## Ti3WZn2 (P4/mmm)
BLYP results
electronic density of states near the Fermi level (within about 0.2 eV): 0.897 states/eV per atom